{"formula": "fluorine-covered α-cristobalite SiO2(101) at 4.9 F atoms/nm²", "case": "etch step (*O)2SiF2 + HF(g) + HF(g) → (*O)SiF3 + *OH + HF(g) (HF breaking the Si-O back bond, with a second HF as the proton's relay; once the site has reacted with 1 HF), 1.63 nm² slab model", "xc": "transition-state theory on rev-vdW-DF2//r2SCAN+rVV10", "remark": "r2SCAN+rVV10 missed its lab check on barriers", "decadic logarithm of the barrier-crossing rate constant in s⁻¹ from the adsorbed state at 25 °C": -1.9, "decadic logarithm of the barrier-crossing rate constant in s⁻¹ from the adsorbed state at 250 °C": 3.1, "decadic logarithm of the barrier-crossing rate constant in s⁻¹ from the adsorbed state at 600 °C": 5.7}